formula & case & method & remark & hop length d over the migration barrier [Å] & max net atomic shift over the hop (glass atoms only) [Å] & hopping barrier for that one jump from its shallower minimum, using coarser settings [eV] & E$_{TS}$ − E(deeper site) for that single hop at coarser settings [eV] \\
\hline
a-Ga$_{2}$O$_{3}$ & one N2 molecule, at one cell's bottleneck, in a ring of 6 Ga and 6 O atoms, centred 1.16 Å from the nearest atom of the undisturbed glass, closest contact N to O 2.31 Å & r2SCAN+rVV10 & a learned potential made the glass; bonds of the glass change; for the intact gas, which may also react with the glass; a lower path may be missing & 5.8 & 0.6 & 2.64 & 3.93 \\
amorphous As2Se3 & one CO molecule, at one cell's bottleneck, centred 2.27 Å from the nearest atom of the undisturbed glass, closest contact C to As 2.84 Å & r2SCAN+rVV10 & a learned potential made the glass; one of the path's saddles is unconfirmed, so the barrier may be too low; a lower path may be missing & 3.3 & 0.8 & 0.05 & 0.16 \\